Calculated properties

Task: estimate the r²SCAN+rVV10 result for Ir(111) deposited on Si₂N₂O(010) (remark: this method failed its lab check).
Answer: separation work 2.36 J m⁻², adhesion work (no more than twice the surface energy of the metal) 2.36 J m⁻² and contact angle θ 101 deg

Q: What does r²SCAN+rVV10 give for Im-3m Mo(100) on Fm-3m HfN(100)?
A: The ideal work of separation (W_sep) is 5.94 J m⁻², the closest atomic contact across the interface is 2.18 Å and the work function of Mo minus that of HfN is 1.68 eV.

Q: What does r²SCAN+rVV10 give for Cr₂AlC(0001)/AlN(11-20) (remark: this method failed a lab check: work of separation)?
A: The ideal work of separation (W_sep) is 2.93 J m⁻².

Task: estimate the r²SCAN+rVV10 result for Sb(0001) deposited on rutile-type GeO₂(101) (remark: this method failed a lab check: a work of adhesion's change between two substrates).
Answer: separation work 0.40 J m⁻² and adhesion work (no more than twice the surface energy of the metal) 0.40 J m⁻²

Q: What does r²SCAN+rVV10 give for HfTe₅(010)/MnIr(110)?
A: The ideal work of separation (W_sep) is 2.02 J m⁻², the closest atomic contact across the interface is 2.59 Å and the work function of HfTe₅ minus that of MnIr is -0.29 eV.

Task: estimate the r²SCAN+rVV10 result for I4/mmm Mn3Ga(001) on Fd-3m LuIr2(100).
Answer: ideal work of separation (W_sep) 4.45 J m⁻², closest atomic contact across the interface 2.59 Å and work function of Mn₃Ga minus that of LuIr₂ -0.46 eV

Task: estimate the r²SCAN+rVV10 result for Ga₂Se₃(010)/PrAlO₃(10-14).
Answer: ideal work of separation (W_sep) 0.72 J m⁻², closest atomic contact across the interface 1.93 Å and interface dipole barrier 0.75 eV

Q: What does r²SCAN+rVV10 give for P41212 SiO2(101) on R-3c Ga2O3(0001)?
A: The ideal work of separation (W_sep) is 2.16 J m⁻², the closest atomic contact across the interface is 1.62 Å and the interface dipole barrier is 4.04 eV.